Zr5Te6 (P-3m1), Zr-site Y (Y_Zr) (site 1 of 4), 1 in 15 by r2SCAN meta-GGA -> unit cell dimension a 11.93 Å, lattice parameter c 7.104 Å, average distance from the dopant site to its 6 nearest neighbors 3.062 Å, relative change in volume per atom 1.204 %
Pt6CuSb (P4/mmm), Pt-site Co (Co_Pt) (next to 4 Cu and 8 Pt), 1 in 24 by r2SCAN meta-GGA -> unit cell dimension a 3.938 Å, lattice parameter c 7.950 Å, average distance from the dopant site to its 12 nearest neighbors 2.713 Å, relative change in volume per atom -0.515 %
InAl5Sb6 (Pm), Sn substituting for Sb (site 3 of 6), 16.7% Sn by r2SCAN meta-GGA -> unit cell dimension a 7.689 Å, b-axis length 4.374 Å, lattice parameter c 10.88 Å, average distance from the dopant site to its 4 nearest neighbors 2.713 Å, relative change in volume per atom 0.247 %
SrIn4Ga3 (P4/mmm), Ga-site Tl (Tl_Ga) (5-fold site), 1 in 12 by r2SCAN meta-GGA -> unit cell dimension a 4.980 Å, lattice parameter c 8.219 Å, mean separation between the doped site and its nearest neighbour (NN) 2.644 Å, relative change in volume per atom 1.715 %
GaAl2As2Sb (Imm2) by HSE06 hybrid DFT -> unit cell dimension a 4.131 Å, b-axis length 12.39 Å, lattice parameter c 5.831 Å, calculated density 4.399 g cm⁻³, average nearest-neighbor distance 2.491 Å, minimum nearest-neighbour distance 2.465 Å
ZrNi2Sb (P6_3/mmc) by r2SCAN meta-GGA -> unit cell dimension a 4.196 Å, lattice parameter c 8.292 Å
Li2CoCrO4 (P2/m), Co-site Fe (Fe_Co), 1 in 8 by GGA-PBEsol -> unit cell dimension a 4.919 Å, b-axis length 2.828 Å, lattice parameter c 5.015 Å, average distance from the dopant site to its 6 nearest neighbors 2.035 Å, relative change in volume per atom 0.663 %
YSi2 (P6/mmm), Y-site Ag (Ag_Y), 1 in 8 by r2SCAN meta-GGA -> unit cell dimension a 4.007 Å, lattice parameter c 4.038 Å, average distance from the dopant site to its 12 nearest neighbors 3.117 Å, relative change in volume per atom 1.103 %